HSE06-D3(BJ)//r2SCAN+rVV10 predicts that the reaction O-SiH2Cl* + H2O → O-SiH2(OH)* + HCl (co-reactant's ligand exchange; following O-H* + SiH2Cl2 → O-SiH2Cl* + HCl; the grafted Si is bonded to one O of the surface) on OH-terminated amorphous InGaZnO4 (6.9 OH/nm²) (1.16 nm² surface cell) (remark: not checked against measurements; one patch of a glass that a learned potential made; other bonds change too) has an energy change on going from the separated reactants to the separated products of 0.04 eV, an E(adsorbed products) − E(separated reactants), before desorption of -0.16 eV and a desorption energy of the volatile product of 0.20 eV. rev-vdW-DF2 predicts that the band of the antisymmetric Si-C stretch of CH3 bonded to Si (mixed with the rock of CH3 bonded to Si; the lower in wavenumber of 2 such; one mode per cell) at the reacting site after the step SiMe3(NMe2) → SiMe3* + NMe2* on bare (10-10) facet of GaN (cell area 1.0 nm²) (remark: not checked against measurements; the product may have lower forms) has an absolute IR intensity A per cell (E-field perpendicular to the surface) of 0.1 km/mol. DFT (r2SCAN) gives an O atom (bonded to 4 Zn; 3.14 Å from the defect) at an O vacancy with one H 4.2 Å away (charge -1; as H on metal; the missing O was bonded to 4 Zn; the metals nearest to the vacant site are Zn at 1.5 Å, Zn at 1.7 Å, In at 2.1 Å, Zn at 2.7 Å and Zn at 3.3 Å) in amorphous In-Ga-Zn oxide (In:Ga:Zn = 1:1:4) (remark: such values missed their lab check; a learned potential made the glass; it may ionize in a larger cell; metals trap two of the electrons, and in HSE06 such forms are almost never as stable as charge +1) a C_Q(¹⁷O) of -2.33 MHz and an asymmetry parameter of the nuclear quadrupole interaction of 0.65. r2SCAN-D4/SMD//B3LYP-D4 predicts that the aqueous cleavage of the Ta-O bond of TaO(OH)2-OTaO(OH)2 (a cluster model of Ta2O5) by NH2OH (by its O) (3 further explicit waters, etchant at 1 mol/L, a path on which the metal first binds the new group) (remark: this method missed its lab check; the change with temperature is unreliable; the metal has fewer neighbors than in many solids, so may react far more easily than its film; the metal may hold too few waters; ωB97M-V's barriers on metals are below measured ones; forms with a further bridge, which can be much lower, were left out) has a log10(k_Eyring/s⁻¹) per bond at 80 °C with 1 mol/L etchant of 3.7. DFT-PBEsol predicts that a vacancy–tantalum defect pair (v_Nb–Ta_Nb) in body-centered cubic Nb (minimum-energy geometry along the jump path) (remark: this method missed its lab check) has a defect relaxation volume of -7.5 Å³. rev-vdW-DF2 gives the decomposition of adsorbed Si(CH3)3(OC(CH3)(CHC(CH3)(O))) to adsorbed Si(CH3)2(OC(CH3)(CHC(CH3)(O))) and adsorbed CH3 on Co(0001) (remark: DFT didn't follow the whole path) a transition-state Si–C bond length for the bond being broken of 2.05 Å, a magnitude of the imaginary vibrational wavenumber at the saddle point, slab kept rigid of 168 cm^-1, a net Bader charge of the adsorbate at the transition state of -0.84 e and a ΔZPE‡ (forward) of -0.06 eV. HISS gives a Ga vacancy near the interface between SiO2 and GaN(1-100) (at a depth of 0.6 Å in the GaN from interface 2, with 3 N + 1 O as nearest neighbors) (remark: one site in one model; a metastable level in HSE06; includes a wider rearrangement of the stack; not converged with the cell's size; the same calculation in HSE06 missed its lab check) an energy of the 0/-1 transition level relative to the valence-band edge of GaN of 3.88 eV. hybrid DFT (HSE06) gives iron replacing silicon in 3C-SiC (3C polytype, charge 0, spin 2, about C3v symmetry, nucleus: Si with 4 C at 1.88 to 1.89 Å, 3.07 Å from the atom with the most spin, mean of 3 alike) (remark: may be spin-contaminated; the isotropic part lacks core polarization) a ²⁹Si principal hyperfine coupling constant (smallest in magnitude) of -3.14 MHz, a middle principal silicon-29 HFC value by magnitude of -3.27 MHz and a ²⁹Si principal hyperfine coupling constant of largest magnitude of -4.68 MHz. harmonic transition-state theory on rev-vdW-DF2 predicts that the reaction Al(N(CH3)2)I* → AlI* + N(CH3)2* on Al/Cu-terminated η2-CuAl(001) (axes b < c < a) (remark: this method missed its lab check on barriers; a lower path, on which other bonds change too, may exist) has a log10 of the rate constant of the forward reaction in s⁻¹ at 200 °C of 1.0, a log10 of the rate constant of the forward reaction in s⁻¹ at 300 °C of 3.3, a log10 of the rate constant of the forward reaction in s⁻¹ at 400 °C of 4.8 and a log10 of the reverse rate coefficient in s⁻¹ per surface site at 300 °C, for unit coverages of the reacting species of 7.0. r2SCAN+rVV10//rev-vdW-DF2 predicts that the surface reaction cyclo[CH2CH2CH2CH2CH2CH2CH2CH2](ads) → cyclo[CH2CH2CH2CH2CH2CH2CH2CH](ads) + H(ads) on Ir(100) (remark: the same calculation in rev-vdW-DF2 missed its lab check) has an activation energy (E_a) relative to the adsorbed reactant state of 0.37 eV and an E_a,app (from the gas-phase reactant) of -0.73 eV. DFT (r2SCAN) predicts that a freestanding NW (wire axis ∥ [0001], D = 0.43 nm) of Cu2Al3 (space group P-3m1) (Al3Cu2 per period, 5 atoms in total) (remark: not checked against measurements) has an excess energy with respect to bulk at 0 K of 1.298 eV/atom and an excess energy per unit nominal surface area at 0 K of 1.54 J/m^2. PBEsol on HSE06 geometries gives a chromium–indium defect pair (Cr_i–In_Si) in diamond cubic Si (space group Fd-3m) (charge +1, spin 2, about Cs symmetry, nucleus: Si with 3 Si at 2.34 to 2.36 Å, 1 In at 2.67 Å and 1 Cr at 2.71 Å, 2.71 Å from the atom with the most spin, mean of 2 alike) (remark: the isotropic part lacks core polarization) an isotropic hyperfine interaction with the ²⁹Si nucleus of 5.25 MHz and an axial component b of the ²⁹Si hyperfine tensor (A∥ = a + 2b) of 2.22 MHz. r2SCAN+rVV10 + transition-state theory with a kT/h prefactor gives a normal Si-O bond at the orthorhombic Hf0.5Zr0.5O2(100)/amorphous SiO2 interface (0.6 Å into the amorphous SiO2 from interface 1, total charge 0, reaction: Si-O + HCl → Si-Cl + H-O) (remark: one path at one site in one model; not checked against measurements) a log₁₀ of the forward reaction rate (s⁻¹) including zero-point energy at 125 °C of -25.7, a log₁₀ of the forward reaction rate (s⁻¹) including zero-point energy at 400 °C of -9.7, a log10 k_−1 (k_−1 in s⁻¹, reverse step, ZPE-corrected) at 125 °C of -12.4 and a log10 k_−1 (k_−1 in s⁻¹, reverse step, ZPE-corrected) at 400 °C of -1.8. DFT (r2SCAN) gives molybdenum replacing aluminum in sapphire (Al2O3) (spin-polarized, total moment 0 μB at charge state -3 and 1 μB at charge state -4, not the lowest-energy structure but a metastable one at charge state -3) (remark: a lower electronic state was found; an unsure charge correction) an offset ΔQ of the potential energy curve minima for charge states -3 and -4 of 1.16 amu^½ Å and a maximum atomic displacement between charge states -3 and -4 of 0.09 Å. DFT (r2SCAN) gives an O atom (bonded to 1 Ga and 2 Zn; 2.68 Å from the defect) at interstitial H (charge -1; as H on metal; nearest metals Zn at 1.7 Å, Ga at 1.8 Å, Zn at 3.1 Å, Zn at 3.2 Å and Ga at 3.2 Å) in amorphous Ga-Zn-O with Ga:Zn = 1:1 (remark: such values missed their lab check; a learned potential made the glass; usually not the lowest form at this charge) a C_Q(¹⁷O) of 4.38 MHz and an asymmetry parameter of the nuclear quadrupole interaction of 0.65. hybrid DFT (HSE06) gives Na on Mg's site next to Na on Mg's site in MgO (space group Fm-3m) (charge 0, spin 1, about D2h symmetry, nucleus: O with 6 Mg at 2.11 to 2.20 Å, 2.65 Å from the atom with the most spin, mean of 2 alike) (remark: HSE06, which gave the structure, may spread the hole too far) an oxygen-17 hyperfine interaction tensor eigenvalue closest to zero of 6.08 MHz, a ¹⁷O HFC principal value A_ii (second largest in magnitude) of 6.10 MHz, a ¹⁷O HFC principal value A_ii (greatest in magnitude) of -47.5 MHz and an A_iso^core(¹⁷O) of 15.2 MHz.